DFT results

r²SCAN+rVV10 gives an As-on-Cd substitution in CdTe (cadmium telluride) a net atomic charge of As from Bader analysis, defect charge state +1 of 0.29 e.